Formula	Space group	Method	Result
Ba5IrBr5	C2/m	r2SCAN+rVV10	Vzz(Ir) 44.4 ×10²¹ V/m²; asymmetry parameter η of the Ir EFG tensor 0.18; Ir NQCC (absolute value) 876 MHz; position of the highest-frequency peak in the iridium NQR spectrum 440 MHz
PdPt2B	Pnma	r²SCAN	Vzz(Pt) 5.91 ×10²¹ V/m²; asymmetry parameter η of the Pt EFG tensor 0.31
LaAu2In	P63/mmc	r²SCAN	Vzz(Au) 1.05 ×10²¹ V/m²; asymmetry parameter η of the Au EFG tensor 0.00
DyIrGe2	Immm	r²SCAN	Vzz(Ir) -15.3 ×10²¹ V/m²; asymmetry parameter η of the Ir EFG tensor 0.75; Ir NQCC (absolute value) 302 MHz; position of the highest-frequency peak in the iridium NQR spectrum 164 MHz